Calculated properties

- Ru (11-24) grain boundary: LDA (CP2K, on a learned potential's structure, grid ry: 600, mesh ang: 28, transmission mesh ang: 130) RA 0.714 fΩ m²
- Σ19(331) Ir GB with V_Ir at the large-volume site: r²SCAN ΔE_seg per defect -1.46 eV, grain-boundary energy γ_GB 1.46 J/m2, excess volume ΔV/A 0.328 angstrom
- Ga migration in the +1 charge state along the O-Si⁴⁺-O path at the Si(110)/SiO2 interface (model E, around site 25, Si-O-Si angles 157° and 138°): HSE06 formation energy E_f with respect to the atom in crystalline silicon and a host of the same charge 2.18 eV
- I migration along Si⁴⁺-O-Si⁴⁺ in amorphous SiO2 (model A, across site 3, Si-O-Si angle 123°): HSE06 (CP2K, on relaxed structures) formation energy referenced to the atom in crystalline Si -1.36 eV
- hydrogen moving along the Si(0)–Si(II)–O route at the model A (001) Si–SiO2 interface (entry 20, 2.36 Å Si–Si bond, 139° Si–O–Si angle, total charge +1): HSE06 (CP2K, on a learned potential's structure) diffusion barrier 0.95 eV
- O-doped Ru (21-30) GB (substitutional, tight site): r²SCAN (CP2K, on a learned potential's structure, mesh ang: 28, transmission mesh ang: 130) RA 0.796 fΩ m²
- O adlayer on a monolayer Ni film on Cu(111) under an imposed strain of -2%: r²SCAN (our DFT code, four layers) E_ads(O) at 1/4 ML -2.83 eV, E_ads(O) from 1/4 to 1/2 ML -1.74 eV
- phosphorus dopant on germanium site 6 (surrounded by 5 Ti, 1 Ge and 1 Si) in an amorphous Ti0.50(Si,Ge)0.50 contact layer on Si0.5Ge0.5 (wide sample 4): r²SCAN excess volume introduced by the dopant 0.108 Å³, remaining energy difference once the dopant is removed 0.00075 eV, abs(ΔV) remaining after removal of the dopant 0.00061 Å³
- O adsorbed on an Y/Sc/Y(0001) sandwich structure strained by -2%: the mean of r²SCAN and BEEF-vdW E_ads(O) at 1/4 ML -6.21 eV, swap energy of the two topmost layers of the oxygen-covered surface -0.15 eV atom⁻¹
- O/Pt(111) system after a total O2 exposure of 1 L at T = 450 K: kinetic Monte Carlo on the mean of r²SCAN and BEEF-vdW (remark: a saddle wasn't confirmed) oxygen coverage 0.00 ML
- O→Si⁴⁺→S hop of As around site 20 in the -5.0%-strained Si(110)/SiO2 interface model E (S on the O site, Si-O-Si bond angles of 148° and 132°): HSE06 formation energy referenced to the atom in crystalline Si 4.53 eV, energy difference for the hop (final minus initial) -1.07 eV
- a Σ3(111) grain boundary in Mo with O in hole 3, in a 2-fold cell: r²SCAN (CP2K, on a learned potential's structure, mesh ang: 28, transmission mesh ang: 130) RA 0.918 fΩ m²
- Al-for-Ge substitution at plane 5, site 3 (1 Ge + 3 Si coordination) in a-Ti0.50(Si,Ge)0.50-on-Si0.5Ge0.5 contact sample 4: a tunnelling model on HSE06 + SOC log10 of the specific contact resistance in Ω cm² -9.37
- O adsorbed on monolayer Re on Ir(111): the mean of r²SCAN and BEEF-vdW differential O adsorption energy from 1/2 to 1 ML -2.98 eV, swap energy of the two topmost layers of the oxygen-covered surface 0.35 eV atom⁻¹
- O adsorbed on a Nb/Ir/Nb(110) sandwich structure strained by -2%: the mean of r²SCAN and BEEF-vdW differential O adsorption energy from 1/2 to 1 ML -3.96 eV, swap energy of the two topmost layers of the oxygen-covered surface 1.4 eV atom⁻¹
- B substituting for Si on the film side of the interface between Si and amorphous Ti0.50Si0.50 (sample 1, site 8, coordinated by 7 Ti and 1 Si): HSE06 + SOC dopant segregation energy referenced to the bulk -0.94 eV, change in n-type Schottky barrier height 0.076 eV
- a Σ5(310) grain boundary in Cu with its roomy atom taken out: r²SCAN (CP2K, on a learned potential's structure, mesh ang: 28, transmission mesh ang: 130) RA 0.355 fΩ m²
- Mo Σ5(310) GB with O and S interstitials at sites 1 and 2, respectively: r²SCAN excess volume ΔV/A 1.19 angstrom, RA 1.464 fΩ m²
- O* on the Al monolayer of Al/Os/Pd(111): the mean of r²SCAN and BEEF-vdW E_ads(O) at 1/4 ML -4.78 eV, E_ads(O) from 1/4 to 1/2 ML -4.78 eV, differential O adsorption energy from 1/2 to 1 ML -5.20 eV, work-function change Δφ at 1/4 monolayer 0.27 eV, wavenumber of the perpendicular mode of adsorbed O at 1/4 ML 466 1/cm, swap energy of the two topmost layers of the oxygen-covered surface 0.42 eV atom⁻¹
- B for Si in the film (site 2, with 2 Ti, 3 Ge and 2 Si as neighbours) at a contact of amorphous Ti0.50(Si,Ge)0.50 on Si0.5Ge0.5, sample 1: r²SCAN excess volume introduced by the dopant -7.37 Å³, remaining energy difference once the dopant is removed 0.00080 eV, abs(ΔV) remaining after removal of the dopant 0.31 Å³
- Σ27(552) grain boundary in Mo with a vacancy at the loose site: r²SCAN ΔE_seg per defect -0.292 eV, grain-boundary energy γ_GB 3.465 J/m2, excess volume ΔV/A 0.680 angstrom
- Σ27(115) copper grain boundary (second variant) with sulfur occupying interstice 3: r²SCAN (CP2K, on a learned potential's structure, mesh ang: 29, transmission mesh ang: 130) RA 0.658 fΩ m²
- W Σ7(123) GB with interstitial H at site 2: r²SCAN ΔE_seg per defect -1.00 eV, grain-boundary energy γ_GB 1.68 J/m2, excess volume ΔV/A 0.360 angstrom
- Cu Σ5(310) grain boundary (structure 2) with C at interstitial site 2 and S substituted at the tight site: r²SCAN ΔE_seg per defect -0.61 eV, grain-boundary energy γ_GB 0.3 J/m2, excess volume ΔV/A 1.42 angstrom, RA 1.180 fΩ m²
- insertion GaF + H3Ge–PH2 → H3Ge–GaF–PH2: CCSD(T) at the basis limit BE of the complex 14.33 kJ mol⁻¹, E(TS) − E(separated reactants) for insertion 147.89 kJ mol⁻¹, reaction energy ΔE -35.09 kJ mol⁻¹
- Sn for Si in plane 4 (site 1, with 4 Si as neighbours) at a contact of amorphous Mo0.33Si0.67 on Si, sample 2: HSE06 + SOC dopant segregation energy referenced to the bulk 0.01 eV, change in n-type Schottky barrier height -0.165 eV
- Ru (10-12) GB with interstitial C (site 1) and a host vacancy (loose site): r²SCAN excess volume ΔV/A 1.22 angstrom, RA 0.965 fΩ m²
- C hopping along O-Hf(for Si⁴⁺)-NH(for O) at a Si(110)/SiO2 interface, model A (around 8: Si-O-Si 129° and 153°): r²SCAN (VASP, relaxed, cutoff ev: 600, force limit: 0.02) energy difference for the hop (final minus initial) -2.09 eV
- carbon impurity occupying silicon site 3 in plane 3, surrounded by 4 Si, at an amorphous Ti0.50Si0.50 contact on silicon (sample 7): HSE06 + SOC dopant segregation energy referenced to the bulk -0.1 eV, change in n-type Schottky barrier height 0.092 eV
- substitutional selenium impurity at the a-Ti0.33(Si,Ge)0.67-on-Si0.5Ge0.5 contact (sample 4, atomic plane 2, Si site 1, first shell of 1 Ge and 3 Si): HSE06 + SOC dopant segregation energy referenced to the bulk -1.45 eV, change in n-type Schottky barrier height -0.098 eV
- P for Si in plane 1 (site 5, with 1 Ti and 2 Si as neighbours) at a contact of amorphous Ti0.50Si0.50 on Si, wide sample 5: r²SCAN excess volume introduced by the dopant 3.27 Å³, remaining energy difference once the dopant is removed -0.00034 eV, abs(ΔV) remaining after removal of the dopant 0.32 Å³
- oxygen adlayer on Pd(111) with the second metal layer replaced by Pt: the mean of r²SCAN and BEEF-vdW differential O adsorption energy from 1/2 to 1 ML 0.64 eV, swap energy of the two topmost layers of the oxygen-covered surface 0.11 eV atom⁻¹